Computed values

r²SCAN on HSE06 geometries run on 4H-carborundum (space group P6₃mc, no. 186), chlorine-titanium pair (ClC–TiSi), 4H polytype, q = +2, S = 1/2, kk configuration on C and Si sites, near-Cs symmetry finished: net spin on all the C atoms = 0.14 electrons, net spin on all the Cl atoms = 0.03 electrons, net spin on all the Si atoms = 0.15 electrons, net spin on all the Ti atoms = 0.68 electrons